Computed values

Calculations on a (110)-oriented surface of chalcopyrite CuAlTe2 with DFT (r2SCAN) yield an ionisation energy of 5.16 eV. Calculations on a (010)-oriented surface of Al2Se3 (No. 9) with DFT (r2SCAN) yield an ionisation energy of 5.96 eV. With r2SCAN+rVV10, we obtain for a (0001)-oriented surface of Ba2MgH6 (No. 164) an ionisation energy of 3.84 eV. Calculations on a (10-10)-oriented surface of LiCaCoF6 (No. 163) (NSP calculation) with DFT (r2SCAN) yield an ionisation energy of 6.92 eV.